Within PET-OMat-S (machine-learned potential), yttrium thallium zinc phosphide (Y3TlZnP4) (space group P-43m) is found to have a formation enthalpy of -0.82 eV per atom.